Computed values

ordered In0.5Ga0.5P0.75As0.25 in Cmm2, #35 by r²SCAN (remark: without LO-TO splitting) -> highest zone-center phonon frequency 340 cm⁻¹
In2Al5As6Sb in R3m, #160 by MACE-MPA-0+D3(BJ) (machine-learned potential) (remark: without LO-TO splitting) -> highest zone-center phonon frequency 358 cm⁻¹
Sn3Si5GeC3 in Cm, #8, +1.5% (001) biaxial strain by r²SCAN (remark: without LO-TO splitting) -> highest zone-center phonon frequency 711 cm⁻¹
CaLa2TiO6 in R3 by SevenNet-l3i5 (machine-learned potential) (remark: without LO-TO splitting) -> highest zone-center phonon frequency 648 cm⁻¹